Calculated properties

r2SCAN on HSE06 geometries run on α-quartz SiO2 (P3221), N on O's site next to interstitial Cu, charge +1, spin 1/2, about C1 symmetry, nucleus: O with 2 Si at 1.63 to 1.64 Å, 2.64 Å from the atom with the most spin finished: quadrupole coupling eQVzz/h of ¹⁷O = -4.82 MHz, net spin on the atom (in its Voronoi cell) = 0.013 electrons